Computed values

With HSE06 hybrid DFT, we obtain for a Te_Pt center in pyrite-type PtN2 (substitution level 1/8) (remark: doubtful: it includes the strain energy of another functional's geometry) an energy of substitution of 4.73 eV.